Computed values

NiCuSb<sub>2</sub> [P-3m1, #164] by r2SCAN -> abs(C<sub>Q</sub>) for Cu 20.0 MHz, highest Cu NQR frequency 10.0 MHz, electric field gradient V<sub>zz</sub> at Sb 6.95 ×10²¹ V/m², antimony electric field gradient (EFG) asymmetry parameter 0.00, abs(C<sub>Q</sub>) for Sb 91.2 MHz, highest Sb NQR frequency 27.4 MHz
Mo<sub>2</sub>OCl<sub>8</sub> [C2/m, #12] by r²SCAN+U+rVV10 -> abs(C<sub>Q</sub>) for O 1.82 MHz, highest O NQR frequency 0.545 MHz
Ta<sub>2</sub>Ni<sub>2</sub>Rh [P4/mbm, #127] by r2SCAN -> abs(C<sub>Q</sub>) for Ni 27.9 MHz, highest Ni NQR frequency 14.1 MHz, electric field gradient V<sub>zz</sub> at Rh 7.76 ×10²¹ V/m², rhodium electric field gradient (EFG) asymmetry parameter 0.00
Hf<sub>6</sub>ZnBi<sub>2</sub> [P-62m, #189] by r2SCAN -> abs(C<sub>Q</sub>) for Bi 62.4 MHz, highest Bi NQR frequency 10.4 MHz
Au<sub>2</sub>GaSb [R3m, #160] by r2SCAN -> abs(C<sub>Q</sub>) for Sb 31.4 MHz, highest Sb NQR frequency 9.42 MHz
MgZnO2 [R-3m] by r2SCAN -> abs(C<sub>Q</sub>) for Zn 68.1 MHz, highest Zn NQR frequency 20.4 MHz, electric field gradient V<sub>zz</sub> at O 7.93 ×10²¹ V/m², oxygen electric field gradient (EFG) asymmetry parameter 0.00, abs(C<sub>Q</sub>) for O 4.91 MHz, highest O NQR frequency 1.47 MHz
Sr<sub>2</sub>Au<sub>7</sub>Ge [P-4m2, #115] by r2SCAN -> abs(C<sub>Q</sub>) for Ge 45.5 MHz, highest Ge NQR frequency 7.59 MHz
FrRaNbSe<sub>4</sub> [P2<sub>1</sub>/m, #11] by r²SCAN+rVV10 -> abs(C<sub>Q</sub>) for Nb 25.6 MHz, highest Nb NQR frequency 4.22 MHz
BaMgIrZn<sub>2</sub> [P4/mmm, #123] by r2SCAN -> abs(C<sub>Q</sub>) for Mg 22.3 MHz, highest Mg NQR frequency 6.69 MHz, electric field gradient V<sub>zz</sub> at Zn -14.0 ×10²¹ V/m², zinc electric field gradient (EFG) asymmetry parameter 0.10, abs(C<sub>Q</sub>) for Zn 41.4 MHz, highest Zn NQR frequency 12.4 MHz
Ti<sub>2</sub>GeC MAX phase [P6<sub>3</sub>/mmc, #194] by r2SCAN -> abs(C<sub>Q</sub>) for Ge 102 MHz, highest Ge NQR frequency 17.0 MHz, electric field gradient V<sub>zz</sub> at C 0.15 ×10²¹ V/m², carbon electric field gradient (EFG) asymmetry parameter 0.00
Cs<sub>3</sub>PmSb<sub>2</sub>O<sub>6</sub> [P-3m1, #164] by r2SCAN -> abs(C<sub>Q</sub>) for O 4.98 MHz, highest O NQR frequency 1.49 MHz
MgMnTe<sub>2</sub> [R3m, #160] by r²SCAN+rVV10 -> abs(C<sub>Q</sub>) for Mn 1.59 MHz, highest Mn NQR frequency 0.476 MHz
LaPtIn<sub>2</sub> [Cmcm, #63] by r2SCAN -> abs(C<sub>Q</sub>) for In 158 MHz, highest In NQR frequency 26.3 MHz
CuRuI<sub>6</sub> [C2/m, #12] by r²SCAN+U+rVV10 -> abs(C<sub>Q</sub>) for Ru 50.2 MHz, highest Ru NQR frequency 15.0 MHz
ordered NiGa<sub>0.5</sub>Al<sub>0.5</sub> [P4/mmm, #123] by r2SCAN -> abs(C<sub>Q</sub>) for Ga 5.16 MHz, highest Ga NQR frequency 2.58 MHz, electric field gradient V<sub>zz</sub> at Al 0.42 ×10²¹ V/m², aluminum electric field gradient (EFG) asymmetry parameter 0.00, abs(C<sub>Q</sub>) for Al 1.49 MHz, highest Al NQR frequency 0.448 MHz
AcScPd<sub>2</sub>Ga<sub>2</sub> [P-3m1, #164] by r2SCAN -> abs(C<sub>Q</sub>) for Ga 42.6 MHz, highest Ga NQR frequency 21.3 MHz